Compound, Case, Method, Remark, Ionisation energy (mean of both faces) [eV], Electron affinity (mean of both faces) [eV], Calculated band gap (counting any surface states) [eV]
a free-standing (110) film of 8 cation layers cut from polar orthorhombic (Pca21) ZrO2, "polar axis c, at -1.5% biaxial strain, bare", one-shot HSE06 on r²SCAN+rVV10 orbitals and geometries, not checked against measurements; the k-mesh can miss a band edge, 6.42, 1.33, 5.08